DFT results

r2SCAN on HSE06 geometries run on monoclinic hafnium oxide, (N_O + N_O) complex, charge +3, spin 1/2, on the O site with 3 Hf at a mean 2.08 Å and the O site with 3 Hf at a mean 2.08 Å, about C1 symmetry, nucleus: O with 4 Hf at 2.14 to 2.26 Å, 2.98 Å from the atom with the most spin finished: ¹⁷O nuclear quadrupole coupling e²Qq/h = -0.47 MHz, Voronoi spin population of the atom = 0.015 electrons
r2SCAN on HSE06 geometries run on α-alumina (space group #167), (O_i + O_i) complex, charge +2, spin 1, about C1 symmetry, nucleus: O with 1 O at 1.31 Å and 1 Al at 1.79 Å, part of the defect, 3.4 Å from the atom with the most spin finished: ¹⁷O nuclear quadrupole coupling e²Qq/h = 13.8 MHz, Voronoi spin population of the atom = 0.485 electrons
r2SCAN on HSE06 geometries run on magnesium oxide, (V_Mg + V_Mg) complex, charge -2, spin 1, about D2h symmetry, nucleus: O with 6 Mg at 2.09 to 2.16 Å, 2.68 Å from the atom with the most spin, mean of 2 alike finished: ¹⁷O nuclear quadrupole coupling e²Qq/h = -2.11 MHz, Voronoi spin population of the atom = 0.118 electrons
r2SCAN on HSE06 geometries run on monoclinic zirconia (space group #14), (V_Zr + V_O) complex, charge -1, spin 1/2, on the O site with 3 Zr at a mean 2.09 Å, about C1 symmetry, nucleus: O with 2 Zr at 1.93 to 2.00 Å, 2.82 Å from the atom with the most spin (remark: this charge is never the stable one) finished: ¹⁷O nuclear quadrupole coupling e²Qq/h = 1.12 MHz, Voronoi spin population of the atom = 0.038 electrons